Calculated properties

ordered PdIn0.5Ga0.5 [Cmmm] by r²SCAN+SOC -> volume 16.0 Å³/atom
ordered CdS0.8Te0.2 [I-4] by r²SCAN -> formation energy -0.76 eV/atom
SnAs2Te4 [R-3m] by optB88-vdW -> shear modulus (Hill average) 22.40 GPa, Young's modulus (Hill average) 55.47 GPa, elastic constant C11 79.65 GPa, elastic constant C12 19.82 GPa, elastic constant C13 24.35 GPa
Cs2PbF6 [P-3m1] by LDA -> formation energy -2.64 eV/atom